First-principles data

## orthorhombic PdFe<sub>7</sub> in Pmmm, No. 47
DFT (PBEsol) results
near-Fermi-level density of states (DOS, window half-width ≈ 0.2 eV): 0.972 states/eV per atom
spin polarisation near the Fermi level: -17.84 %
polycrystalline shear modulus in the Voigt-Reuss-Hill approximation: 75.21 GPa
VRH Young's modulus: 198.4 GPa
maximum local spin moment: 2.762 μB
E<sub>MCA</sub> (positive: easy axis, negative: easy plane): 0.006 meV atom⁻¹

## monoclinic In<sub>3</sub>Ru<sub>7</sub> in C2/m, No. 12
r²SCAN+SOC results
near-Fermi-level density of states (DOS, window half-width ≈ 0.2 eV): 0.916 states/eV per atom

## C12H4F4At2O2 in P-1
r²SCAN+D4 results
remark: doubtful: it includes the strain energy of another functional's geometry
E<sub>f</sub>: -0.39 eV/atom

## rhombohedral InRu<sub>4</sub>Nb<sub>3</sub> in R-3m, No. 166, -1.5% biaxial strain in the (0001) plane
DFT (PBEsol) results
mean atomic volume: 15.4 Å^3/atom

## tetragonal IrZr<sub>2</sub> in I4/mcm, No. 140
r2SCAN meta-GGA results
E<sub>f</sub>: -0.76 eV/atom

## Ti2NbCu6 in P6/mmm
r2SCAN meta-GGA results
E<sub>f</sub>: -0.08 eV/atom

## orthorhombic TlBa<sub>2</sub>P<sub>2</sub> in Cmc2<sub>1</sub>, No. 36
r2SCAN meta-GGA results
density ρ: 5.449 g/cm3
mean nearest-neighbor separation: 2.955 Å
lattice constant a: 4.488 Å
cell length b: 17.01 Å
unit-cell edge length c: 8.639 Å
average distance from the Tl site to its 3 nearest neighbors: 2.787 Å

## orthorhombic PbRh<sub>2</sub>As in Pmc2<sub>1</sub>, No. 26
DFT (PBEsol) results
lowest zone-centre optic mode frequency (negative when imaginary): 66.15 cm^-1

## rhombohedral ZnIrMg<sub>2</sub>O<sub>6</sub> in R3, No. 146
DFT (PBEsol) results
E<sub>f</sub>: -1.66 eV/atom

## tetragonal Cr<sub>4</sub>N<sub>3</sub> in I4/mmm, No. 139
SevenNet-0 (machine-learned potential) results
mean atomic volume: 9.0 Å^3/atom

## tetragonal MgC<sub>2</sub> in P4<sub>2</sub>/mnm, No. 136, -0.8% biaxial strain in the (001) plane
HSE06 hybrid DFT results
lattice constant a: 3.894 Å
unit-cell edge length c: 4.970 Å
density ρ: 2.129 g/cm3
mean nearest-neighbor separation: 1.539 Å
minimum first-shell coordination distance d<sub>min</sub> of Mg: 2.133 Å
longest Mg bond length in the first coordination shell: 2.133 Å
observed: unstrained MgC2 (tetragonal, P42/mnm): a = 3.92, c = 5.02 Å, density 2.07 g/cm³

## CrPd6In in P4/mmm, +0.5% uniaxial strain along [100]
GAM results
net magnetic moment μ: 0.00 Bohr magnetons per atom

## hexagonal AcCsSe<sub>2</sub> in P6<sub>3</sub>/mmc, No. 194
SevenNet-l3i5 (machine-learned potential) results
second-order elastic constant C<sub>44</sub>: 9.90 GPa
Voigt-Reuss-Hill Poisson ratio ν<sub>VRH</sub>: 0.300
speed of sound (longitudinal, polycrystalline): 2.691 km/s
shear sound speed (polycrystalline): 1.439 km/s
elastic-constant Debye temperature T<sub>D</sub>: 140.8 K

## Mg8SnSi3O16 in Pm
HSE06+BSE results
E<sub>B</sub> of the lowest-lying direct exciton: 1.103 eV
lowest optically allowed excitonic transition energy: 4.400 eV
strong-absorption onset (α = 10 μm⁻¹): 4.350 eV
optical reflectivity at a wavelength of 589 nm: 8.058 %
refractive index at 589 nm: 1.793

## rhombohedral Al<sub>5</sub>In<sub>2</sub>N<sub>6</sub>As in R3m, No. 160
TASK results
optical reflectivity at a wavelength of 589 nm: 12.22 %
refractive index at 589 nm: 2.025
optical extinction coefficient at a wavelength of 589 nm: 0.277
refractive index at 193 nm: 2.503
optical extinction coefficient at a wavelength of 193 nm: 1.312

## α-MnSO<sub>4</sub>, +4.5% shear strain between [010] and [100]
LDA+U results
net magnetic moment μ: 0.83 Bohr magnetons per atom

## MnCo2Pt9 in P4/mmm
optB88-vdW results
remark: doubtful: it includes the strain energy of another functional's geometry
E<sub>f</sub>: -0.12 eV/atom

## AgLi2InF6 in R3, on the lattice of NaLi2InF6
G0W0+BSE results
E<sub>B</sub> of the lowest-lying direct exciton: 1.536 eV
589 nm refractive index with excitonic contributions included: 1.536

## orthorhombic CSi<sub>4</sub> in Imm2, No. 44, +4.5% biaxial strain in the (001) plane
r2SCAN meta-GGA results
remark: doubtful
energy difference ΔE with respect to the unstrained lattice: 43.49 meV atom⁻¹

## monoclinic NbZrSe<sub>4</sub> in P2/m, No. 10
optPBE-vdW results
calculated energy gap: 0.00 eV

## rhombohedral LaMg<sub>2</sub>SbO<sub>6</sub> in R3, No. 146
HSE06 hybrid DFT results
calculated energy gap: 4.91 eV

## monoclinic B<sub>2</sub>SbAs in Cm, No. 8, +2% uniaxial strain along [100]
DFT (PBEsol) results
CBM effective mass: 0.29 m_0

## rhombohedral Cu<sub>5</sub>Ag<sub>2</sub> in R-3m, No. 166
r²SCAN+D4 results
E<sub>f</sub>: 0.11 eV/atom

## orthorhombic WSTe in Aem2, No. 39, on the lattice of HfSTe
r²SCAN+rVV10 results
calculated energy gap: 0.00 eV